Computed values

Crystal  System  Theory  Remark  log10 of the uptake rate on oxidised Co over that on SiOCH at 250 °C  log10 of the uptake rate on oxidised Co over that on SiOCH at 350 °C
wurtzite CoO(0001) with 5.7 bridging OH per nm² (a model of cobalt's native oxide) versus methylated amorphous SiO2 (a model of SiOCH), with 2.8 Si-CH3 and 1.4 OH per nm²  initial uptake of bis(ethylcyclopentadienyl)ruthenium after the inhibitor butanethiol (100 Pa; a layer with a one-molecule gap in each cell wherever it stays), P_prec = 10 Pa  transition-state theory on r2SCAN+rVV10 (no better than guessing on published processes)  this method missed its lab check on sticking probabilities; first steps on ideal surfaces, not a film's selectivity; one patch of a glass that a learned potential made; the slab may have a lower form; this approach missed its lab check on selectivity; uptake on SiOCH may be too high; uptake on oxidised Co may be too low  -11.0  -10.1